a SiCl3F surface species on NiSi(010) with Ni and Si in the outermost layer (axis lengths b < a < c) was studied in optB88-vdW//rev-vdW-DF2 (remark: the same calculation in rev-vdW-DF2 missed its lab check), where its binding energy to the surface (negative if bound) equals -0.48 eV and its formation energy with HF(g), SiH4(g), HCl(g) and H2(g) as reference species equals -4.25 eV.
Within PBEsol ΔSCF on r²SCAN+rVV10 geometries, a C atom (in C7H12HfNO; bonded to 3 H and N; one of 2 alike) of the adsorbed product of the step O-Hf(C5H5)(NMe2)2* + H2O → O-Hf(C5H5)(NMe2)(OH)* + HNMe2 (earlier: HfCp(NMe2)3 binds at O-H and loses NMe2 as HNMe2) on OH-terminated amorphous HfO2 (6.7 OH nm⁻²) (surface concentration Γ = 0.84 nm⁻²) (remark: not checked against measurements; one small patch, and a learned potential made the glass; the product may have lower forms) is found to have a ΔEB(C 1s) relative to C bound to one N and 3 H in gaseous (C5H5)Hf[N(CH3)2]3 of -0.69 eV.
Within HSE06-D3(BJ)//r²SCAN+rVV10, the reaction N-H* + Ge(NMe2)4 → N-Ge(NMe2)3* + HNMe2 (first ligand exchange) on β-Si3N4(0001) surface with 6.0 NH2/nm² and 6.0 NH/nm² (periodic cell with a 1.50 nm² cross section) (remark: r2SCAN+rVV10 missed its lab check on barriers) is found to have a transition-state energy above the adsorbed reactants of 2.03 eV, a transition state energy ETS referenced to the non-interacting reactants of 1.26 eV, a reverse barrier from the adsorbed products of 2.12 eV and an overall barrier for reaction and desorption, taken as the largest uphill energy difference from any earlier to any later state of 2.03 eV.
Within PBEsol ΔSCF on r²SCAN geometries, an N atom (bonded to 1 Ta at 2.11 Å and 5 Ti at 2.12 to 2.18 Å; in the electrode's outer plane) in a stack of amorphous Ta2O5 layer between (001)-oriented TiN electrodes (remark: atoms' shifts narrowly missed their lab check; one small model of the interface) is found to have a N 1s core-electron binding energy (CEBE) from the Fermi level, with one-line calibration to experiment of 397.74 eV, a N 1s BE shift vs. the electrode-interior average of 0.36 eV, a N 1s XPS shift (initial-state part, referenced to the average peak position inside the electrode) of 0.28 eV and a final-state effect on the nitrogen 1s binding energy relative to the average inside the electrode of 0.08 eV.
an extra Ti atom in amorphous TaN (relaxed from the largest voids, mean over sites) was studied in RPBE on r²SCAN geometries (remark: not checked against measurements; a learned potential made the glass; an estimate, as the glass settled further at some sites), where its E_sol vs. bulk Ti equals -0.70 eV.
a vacuum-separated ZrO2 (001) slab containing 6 cation planes and constructed from the non-centrosymmetric orthorhombic structure (space group Pca2_1) (polarization along c, 1×2 surface cell, positive and negative polar surfaces bearing 2 OH⁻ and 2 H⁺ respectively, Zn-doped (1 on Zr sites, with 1 O vacancy, per 53 Å² cell), dopants in the surface cation layer on the negative side) was studied in PBEsol on r²SCAN+rVV10 geometries (remark: not checked against measurements; sensitive to the arrangement of H), where its E_vac offset change vs. undoped film (P+ face minus P− face) equals -0.88 eV.
Within PBEsol ΔSCF on r²SCAN+rVV10 geometries, an N atom (in a molecule with no bond to the surface; bonded to 2 C and Si; accepting an H bond from O; one of 3 alike) of intact adsorbed SiH(NMe2)3 on hydroxylated α-Al2O3(0001) surface with 15.3 bridging OH groups per nm² (surface concentration Γ = 0.73 nm⁻²) (remark: its lab check passed, but had no case like this) is found to have a N 1s binding energy (referenced to the vacuum level of the adsorbate-free surface, calibrated to one measured line) of 402.92 eV.
Within ωB97X-V, the product complex of the gas-phase protolysis WH2Cl4 + H2 → WH3Cl3 + HCl (singlet) is found to have a r(W–Cl) of the scissile bond of 3.90 angstrom, a Mayer bond order for the tungsten–chlorine bond that undergoes cleavage in the reaction of 0.06, a scissile H–H bond distance of 3.23 angstrom, a Mayer bond index of the scissile H–H bond of 0.00, a d(W–H) for the bond formed by the reaction of 1.66 angstrom and a W-H Mayer bond order (bond formed by the reaction) of 0.90.
Within HSE06, Co on B's site in BN (F-43m) (charge 0, spin 1, about Cs symmetry, nucleus: N with 3 B at 1.51 to 1.55 Å and 1 Co at 1.78 Å, 1.78 Å from the atom with the most spin, mean of 2 alike) is found to have a principal component of A(¹⁴N) with the smallest absolute value of -0.28 MHz, a ¹⁴N HFC principal value Aii (second largest in magnitude) of 1.90 MHz, a ¹⁴N HFC tensor principal value of greatest magnitude of 7.16 MHz and a core spin-polarisation contribution to the ¹⁴N Fermi contact term of -1.59 MHz.
Within HSE06 on r²SCAN geometries, 2H-CdS (P6₃mc) doped with I at 6.25% of the S sites (1.2×10²¹ I per cm³) (neutral dopant repeated periodically, cell clamped at the dopant-free r2SCAN+rVV10 lattice, SO coupling ignored) (remark: this method missed its lab check) is found to have a Fermi level position above the VBM of 3.453 eV, a shift of the absorption edge to higher energy of 1.495 eV, a conduction-electron optical mass m_opt of 0.478 m_0 and an intraband plasma frequency of 1.90 eV.
The etch step *SH + *SH → *S + H2S(g) (H2S forming from SH and a neighbouring SH; once the site has reacted with 2 HF) on zb-ZnS(110), bare (lateral cell area of 1.22 nm²) was studied in r²SCAN+rVV10 (remark: the saddle covers only a later part of the step; the saddle may be that of another motion), where its transition-state Bader charge of the reacting H atom equals 0.16 e.
AlSb (F-43m) at a substitutional Si doping level of 2.7×10²⁰ cm⁻³ (Sb-site dopant fraction x = 1.56%) (neutral dopant repeated periodically, cell clamped at the dopant-free r2SCAN+rVV10 lattice, SO coupling ignored) was studied in LAK on r²SCAN geometries (remark: not checked against measurements), where its depth of EF below the valence-band edge for rigid undoped-host bands with the same hole count equals 0.115 eV and its rigid-band density of states at the Fermi level of the undoped host at the same hole concentration equals 3.6e+21 per eV per cm³.
An O atom (bonded to 3 Ga; 3.21 Å from the defect) (the lower in coupling of 2 such) at an O vacancy (charge 0; the missing O was bonded to 3 Ga; nearest metals Ga at 1.6 Å, Ga at 1.6 Å, Ga at 2.9 Å, Zn at 3.7 Å and Ga at 3.7 Å) in gallium zinc oxide (amorphous, 5 Ga per 1 Zn) was studied in LAK on r²SCAN geometries (remark: such values missed their lab check; a learned potential made the glass), where its ¹⁷O C_Q equals 4.29 MHz.
An O atom (bonded to 1 In, 1 Ga and 1 Zn at 1.89 to 2.12 Å) in a-InGaZnO (In:Ga:Zn = 2:1:3) (quenched structure 7, no defects) was studied in LAK on r²SCAN geometries (remark: such values missed their lab check; a learned potential made the glass), where its ¹⁷O C_Q equals 5.36 MHz.
An osmium-on-gallium substitution (Os_Ga) in zincblende gallium(III) phosphide (#216) (charge 0, spin 1/2, about C3v symmetry, nucleus: P with 1 Os at 2.27 Å and 3 Ga at 2.37 to 2.40 Å, 2.27 Å from the atom with the most spin, mean of 3 alike) was studied in r²SCAN on HSE06 geometries (remark: the isotropic part lacks core polarization), where its ³¹P isotropic hyperfine interaction a_iso equals -20.9 MHz and its ³¹P anisotropic hyperfine coupling constant b (A∥ = a + 2b) equals 5.06 MHz.
Interstitial Cl in α-quartz GeO2 (P3121) (in the lowest form on its migration path) was studied in r²SCAN (remark: a rival form or path lies close; not checked against measurements), where its relaxation volume in charge state -1 with the Fermi level at the valence band maximum equals 36.2 Å3 and its defect relaxation volume in charge state -1 at EF = E_CBM equals 29.5 Å3.